Computed values

PBEsol predicts that cubic Rb3Bi (uniaxially strained by -0.8% along [110]) has an energy relative to the unstrained cell of 0.125 meV/atom and a uniaxial stress, positive in tension of -0.097 GPa. MACE-MPA-0 (machine-learned potential) gives the barium scandium zirconium sulfide BaSc2ZrS4 in C2/m, monoclinic (ε_biax = -0.75% in the (001) plane) an energy relative to the unstrained cell of 0.970 meV/atom and a mean in-plane stress, positive in tension of -0.936 GPa. PBEsol gives the zirconium titanium selenide ZrTiSe4 in I-4m2, tetragonal (ε = +3% along [100], all other strain components zero) an energy relative to the unstrained cell of 10.46 meV/atom and a uniaxial stress, positive in tension of 4.650 GPa. PBE predicts that MgSnGe2Sb4 in Cm, monoclinic (uniaxially strained by -1.5% along [010]) (remark: doubtful) has an energy relative to the unstrained cell of 1.872 meV/atom.